Crystal; Symmetry; Theory; g(EF) [per eV per atom]
CaRh2Ga2; P4/nmm; DFT-r2SCAN; 0.33